DFT results

rhombohedral B3N2As (R32, #155) by r2SCAN+D4+SOC → E_form -0.57 eV atom⁻¹
orthorhombic Sc2InAl2N5 (Imm2, #44) by DFT-HSE06 → E_form -1.20 eV atom⁻¹
trigonal Hf3Nb2Mo3C4 (P3m1, #156) by DFT-r2SCAN → E_form -0.26 eV atom⁻¹
hexagonal Pb5GeSe6 (P-62m, #189) by DFT-PBEsol → E_form -0.38 eV atom⁻¹
trigonal ZrTi2Te6 (P-31m, #162) by r2SCAN+rVV10 → E_form -0.90 eV atom⁻¹
tetragonal FeIr2Al4 (P4/mmm, #123) by DFT-PBEsol → E_form -0.62 eV atom⁻¹
orthorhombic Hf2Ti4SiGeO16 (Immm, #71) by DFT-PBEsol → E_form -3.00 eV atom⁻¹
monoclinic Cd2Si2AsP3 (C2, #5) by DFT-r2SCAN → E_form -0.27 eV atom⁻¹
Pb10TeSSe8 (P-1) by LAK (remark: doubtful: it includes the strain energy of another functional's geometry) → E_form -0.67 eV atom⁻¹
tetragonal Ta5Te2 (I4/mmm, #139), 2D sheet, layer count 1 by r2SCAN+D3(BJ)-ATM → E_form -0.17 eV atom⁻¹
rhombohedral Y8As3Te4S (R-3m, #166) by LAK (remark: doubtful: it includes the strain energy of another functional's geometry) → E_form -1.61 eV atom⁻¹
cubic ZrTi3Ni4Ge4 (P-43m, #215) by DFT-r2SCAN → E_form -0.76 eV atom⁻¹
tetragonal LaAuGa6 (P4/mmm, #123) by r2SCAN-L (remark: doubtful: it includes the strain energy of another functional's geometry) → E_form -0.43 eV atom⁻¹
tetragonal Zn3Ga2Sn3N8 (P-4, #81) by DFT-r2SCAN → E_form -0.18 eV atom⁻¹
CoAu8 (I4/mmm) by r2SCAN-L (remark: not the ground state; doubtful: it includes the strain energy of another functional's geometry) → E_form 0.13 eV atom⁻¹
Sc8P4SeS3 (Fmm2) by SG4 (remark: doubtful: it includes the strain energy of another functional's geometry) → E_form -1.75 eV atom⁻¹
V4Ni2Pd (Cmmm) by r2SCAN+rVV10 → E_form -0.12 eV atom⁻¹
monoclinic Sc8Sn2Se3S3 (C2/m, #12) by DFT-HSE06 → E_form -1.54 eV atom⁻¹
tetragonal Nb3Ir4Zn (P4/mmm, #123) by DFT-r2SCAN → E_form -0.52 eV atom⁻¹
monoclinic BaSrGeS4 (P21/m, #11) by DFT-HSE06 → E_form -1.61 eV atom⁻¹
Y6Zn3Si2Ge (C2/m) by vdW-DF3-opt1 → E_form -0.56 eV atom⁻¹
monoclinic Mg2V3O8 (C2/m, #12) by DFT-HSE06 → E_form -2.64 eV atom⁻¹
RhGa4 (P-421c) by DFT-r2SCAN → E_form -0.29 eV atom⁻¹
orthorhombic BeCd2Te3 (Cmc21, #36) by PET-MAD-S 1.6 (machine-learned potential) → E_form -0.54 eV atom⁻¹
AsP5 (Cm) by r2SCAN+D3(BJ) → E_form 0.03 eV atom⁻¹
monoclinic La4IrRh3Au2 (Cm, #8) by BLYP (remark: doubtful: it includes the strain energy of another functional's geometry) → E_form -0.83 eV atom⁻¹
Ta3WRu2 (P4/mmm) by DFT-PBEsol → E_form -0.27 eV atom⁻¹
tetragonal HfTi2Si2 (P4/mbm, #127) by N12 (remark: doubtful: it includes the strain energy of another functional's geometry) → E_form -0.99 eV atom⁻¹
tetragonal Pd4NiAl5 (P4/mmm, #123) by DFT-HSE06 (remark: doubtful: it includes the strain energy of another functional's geometry) → E_form -0.97 eV atom⁻¹
Li2MgZrSeS3 (Pm) by DFT-HSE06 (remark: doubtful: it includes the strain energy of another functional's geometry) → E_form -1.57 eV atom⁻¹
Pb2CdSnTe4 (P4mm) by DFT-PBEsol → E_form -0.31 eV atom⁻¹
hexagonal La5ZnPb3 (P63/mcm, #193) by r2SCAN+SOC → E_form -0.71 eV atom⁻¹